DFT results

ScBi₂SbSe₆, P substituting for Se (P(Se)) (site 2 of 6) in a sheet, on 1 of 24 sublattice sites by HISS (remark: doubtful) → IP 6.4 eV
MnNi₄Ge (C2/m, No. 12) by HSE (remark: doubtful: it includes the strain energy of another functional's geometry) → ΔH_f -0.2 eV per atom
AuCu₃ (P6₃/mmc, No. 194), Co substituting for Cu (Co(Cu)), on 1 of 18 sublattice sites by r²SCAN+rVV10 (remark: doubtful: it includes the strain energy of another functional's geometry) → substitution energy 0.6 eV
Nb₃Au (Pm-3n, No. 223), Zr substituting for Au (Zr(Au)), 12.5% Zr substitution by r²SCAN → average DOS within approximately ±0.4 eV of the Fermi level 1.083 states/eV per atom
HfAu5Ag2 (Fmmm) by GGA-PBEsol → mean atomic volume 17 Å³/atom
Cr₂ZrS₄ (C2/m, No. 12) by GGA-PBEsol → cell parameter a 13.09 Å, b lattice parameter 3.427 Å, c lattice constant 6.024 Å, ρ_calc 4.439 g/cc, avg. NN distance r_NN 2.385 Å, β angle of the conventional unit cell 116.4 degrees
Y₃Pt₂Ni (P2₁/m, No. 11), Ca substituting for Y (Ca(Y)) (next to 1 Ni and 6 Pt), on 1 of 12 sublattice sites by GGA-PBEsol → substitution energy 0.8 eV
Hf₃Zr₃In (P6₃/m, No. 176), Ti substituting for Zr (Ti(Zr)), on 1 of 12 sublattice sites by HSE → substitution energy 0.3 eV
cubic magnesium peroxide, Be substituting for Mg (Be(Mg)), on 1 of 16 sublattice sites by HSE → cell parameter a 4.798 Å, average nearest-neighbor distance at the 6-coordinate dopant site 1.909 Å, lattice volume change on a per-atom basis -2.168 %
Ir3Zn2Ga (Cmmm), (010) surface, 19.1 Å film by OFR2 (remark: doubtful: it includes the strain energy of another functional's geometry) → surface energy σ 2.1 J/m^2
BaZnBiSb (I4/mmm, No. 139), (100) slab, 11.3 Å slab by GGA-PBEsol → average DOS within approximately ±0.2 eV of the Fermi level 0.439 states/eV per atom
ordered NiGa₀.₈Al₀.₂ (P4/mmm, No. 123), (110) slab, 4.1 Å slab by r²SCAN → avg. NN distance r_NN 2.474 Å, extent of the slab's atomic coordinates along the surface normal 2.337 Å, shortest interatomic distance 2.435 Å
stannite Cu₂ZnGeTe₄, Ca substituting for Cu (Ca(Cu)), on 1 of 10 sublattice sites by MACE-MPA-0 (machine-learned potential) → substitution energy -1.7 eV
NaSrRu2O6 (Pmc21) by HSE12 → largest local magnetic moment (spin contribution) 1.513 μB
Zn₂InAl₂ (I4/mmm, No. 139), (100) slab, 7.9 Å slab by DFT-LDA (remark: doubtful) → average DOS within approximately ±0.2 eV of the Fermi level 0.355 states/eV per atom
Ag₄AuSn (C2/m, No. 12) by WC → ΔH_f 0.0 eV per atom